DFT results

- intermediate species in Zn–Te bond rupture via H3PO4 attack on Zn(OH)(H2O)2-TeH (a molecular model of ZnTe) in aqueous medium, 3 further explicit waters, etchant at 1 mol/L, a path on which the metal first binds the new group; at this point: with the bond whole and a new group other than water on the metal: ωB97M-V/SMD//B3LYP-D4 Wiberg bond index (WBI) for the Zn-Te bond to the departing group 0.45, net atomic charge of the zinc centre from intrinsic atomic orbitals 1.43 e, IAO partial charge of the leaving tellurium atom -0.66 e